DFT results

- ScPd5In4 in P4/mmm, neutral v_Pd (site 1 of 3), 40-atom host supercell, chemical potentials taken from the elemental phases: MACE-MPA-0 (machine-learned potential) formation energy 0.86 eV